Simulation summary

| formula | case | method | remark | result |
|---|---|---|---|---|
| Si27C18O45H54 model of organosilicate glass (SiCOH) with a methyl-to-silicon ratio of 2:3 | reaction Si-O + CH3OH → Si-OCH3 + H-O of one molecule with one Si-O bond, IS, molecule beside a single 1.63 Å bond chosen for low ETS, 4 O around the attacked Si and 2 Si around the leaving O, whose other bond lies at 134° to this one | r2SCAN+rVV10 | the glass is a bond-switching model | Bader charge of the attacked Si 3.26 e; Bader charge of the leaving O -1.64 e; Bader charge of the molecule's O -1.18 e; Bader charge of the transferred H 0.61 e |
| amorphous Si36N22C28H54 (SiCN:H, [H] = 39 at.%) | reaction Si-H + H2O → Si-OH + H2 of one molecule with one Si-H bond, at one 1.49 Å bond picked as typical, with the attacked Si bonded to 1 H, 1 N and 2 C, and the leaving H to 1 Si, with the molecule beside it, before it reacts | r2SCAN+rVV10 | the glass is a bond-switching model | Bader charge of the attacked Si 2.80 e; Bader charge of the leaving H -0.67 e; Bader charge of the molecule's O -1.27 e; Bader charge of the transferred H 0.63 e |